harmonic transition-state theory on rev-vdW-DF2 predicts that the transformation of surface-bound Ta(NH$_{3}$)I into surface-bound Ta(NH$_{2}$)(HI) on the nitrogen-terminated (10$\bar{1}$1) face of epsilon-TaN (remark: this method missed its lab check on barriers; the path's real top is probably higher; only an estimate, as no saddle converged) has a log10(k$_{f}$/s⁻¹) at 200 °C of -3.8, a log10(k$_{f}$/s⁻¹) at 300 °C of -1.0, a log10(k$_{f}$/s⁻¹) at 400 °C of 1.1 and a log₁₀ of the backward rate constant k$_{b}$ (s⁻¹) at 300 °C of 9.2.